DFT-r2SCAN gives CoAcGeH (space group P4/nmm) a ⟨q$_{Bader}$⟩(Ac) of 1.79 e, a ⟨q$_{Bader}$⟩(Co) of -0.25 e, a ⟨q$_{Bader}$⟩(Ge) of -0.80 e and a ⟨q$_{Bader}$⟩(H) of -0.74 e.
r2SCAN+rVV10 gives Rb2YPuS4 (space group P2/m) a ⟨q$_{Bader}$⟩(Rb) of 0.80 e, a ⟨q$_{Bader}$⟩(Y) of 2.04 e, a ⟨q$_{Bader}$⟩(Pu) of 1.83 e and a ⟨q$_{Bader}$⟩(S) of -1.37 e.
r2SCAN+rVV10 predicts that K2MgThTe4 (space group P2/m) has a ⟨q$_{Bader}$⟩(K) of 0.79 e, a ⟨q$_{Bader}$⟩(Mg) of 1.65 e, a ⟨q$_{Bader}$⟩(Th) of 2.08 e and a ⟨q$_{Bader}$⟩(Te) of -1.33 e.
r2SCAN+rVV10 predicts that C$_{13}$H$_{16}$AgBrN$_{2}$ (space group P$\bar{1}$) has a ⟨q$_{Bader}$⟩(Ag) of 0.40 e, a ⟨q$_{Bader}$⟩(C) of 0.16 e, a ⟨q$_{Bader}$⟩(N) of -1.35 e, a ⟨q$_{Bader}$⟩(H) of 0.05 e and a ⟨q$_{Bader}$⟩(Br) of -0.60 e.